Formula & Functional & Unit-cell edge length a [Å] & c-axis length [Å] & Volumetric mass density [g/cc] & Average distance from each atom to its closest neighbor [Å] & experiment \\
\hline
tetragonal strontium zirconate & HSE06 & 5.769 & 8.334 & 5.432 & 2.193 & a = 5.85, c = 8.295 Å (tetragonal, high-temperature form, above 900 C), density 5.3 g/cm³ (tetragonal perovskite, 1173 K, theoretical density) \\